Simulation summary

| Compound | System | Method | Remark | Result |
|---|---|---|---|---|
| gaseous CHF=CH | name: 2-fluorovinyl radical | PBE0-D3(BJ)//ωB97X-D3(BJ) | not checked against measurements | vertical ionization potential 10.58 eV; adiabatic ionisation potential (AIP) for forming the rearranged cation 8.68 eV; vertical electron affinity 0.83 eV; VDE of the anion 2.04 eV |
| gaseous TaF4(NCO) | name: tetrafluoro(isocyanato)tantalum | r2SCAN-D4//ωB97X-D3(BJ) | not checked against measurements | vertical ionization potential 11.92 eV; adiabatic ionisation potential (AIP) 10.78 eV; vertical electron affinity 0.78 eV; adiabatic electron affinity 1.30 eV; VDE of the anion 2.50 eV |
| gaseous GeF4 | name: germanium tetrafluoride | PBE0-D3(BJ)//ωB97X-D3(BJ) | - | vertical ionization potential 15.22 eV |
| gaseous Ge(OH) | name: hydroxogermanium | r2SCAN-D4//ωB97X-D3(BJ) | not checked against measurements | vertical ionization potential 7.25 eV; adiabatic ionisation potential (AIP) 6.97 eV; vertical electron affinity 0.63 eV; adiabatic electron affinity 0.74 eV; VDE of the anion 0.84 eV |
| gaseous MoO2Cl2(NHMe2) | name: dichloro(dimethylamine)dioxomolybdenum | PBE0-D3(BJ)//ωB97X-D3(BJ) | not checked against measurements | vertical ionization potential 10.39 eV; AIE (cation is a loosely bound fragment complex) 8.35 eV; vertical electron affinity 1.60 eV; adiabatic electron affinity 2.15 eV; VDE of the anion 2.52 eV |
| gaseous TiCl(OH) | name: chloro(hydroxo)titanium | PBE0-D3(BJ)//ωB97X-D3(BJ) | not checked against measurements | vertical ionization potential 7.69 eV; adiabatic ionisation potential (AIP) 7.41 eV; vertical electron affinity 0.65 eV; adiabatic electron affinity 0.67 eV; VDE of the anion 0.70 eV |
| gaseous CF3NF2 | name: pentafluoromethylamine | B2GP-PLYP-D3(BJ)//ωB97X-D3(BJ) | - | vertical ionization potential 12.60 eV; adiabatic ionisation potential (AIP) 11.29 eV |
| gaseous ZrH2Cl | name: chlorodihydridozirconium | ωB97M-V//ωB97X-D3(BJ) | not checked against measurements; a structure keeps a stray imaginary mode | vertical ionization potential 7.89 eV; adiabatic ionisation potential (AIP) 7.49 eV; vertical electron affinity 0.85 eV |